Calculated properties

| Formula | Case | Theory | Result |
|---|---|---|---|
| MoSi2 | [1-10] step on the (110) surface, unreconstructed single-height step, C11b lattice, vicinal (3 3 -2) slab with 11.7 Å terraces, edge termination ranked third in PBEsol energy at midway μ, least coordinated atom Mo (5 neighbours), off-stoichiometric, missing 1 Si atom per period | GGA-PBEsol | reduction in step energy per period due to relaxation 202 meV; number of missing neighbors within 3.13 Å per step period, in excess of those of the terraces 4; unit cell length along the step edge 4.51 Å; step height 2.26 Å |
| NiSi2 | loosely packed step along the [11-2] direction on the (111) facet, CaF2-type, no reconstruction, vicinal (375) with 9.5 Å wide terraces ending in a complete Si-Ni-Si trilayer, step one trilayer high, lowest-energy edge (PBEsol, mid-range μ), minimum edge CN = 5 on Si, +1 Si per period vs. bulk plus terraces | GGA-PBEsol | reduction in step energy per period due to relaxation 362 meV; number of missing neighbors within 2.80 Å per step period, in excess of those of the terraces 4; unit cell length along the step edge 6.60 Å; step height 3.11 Å |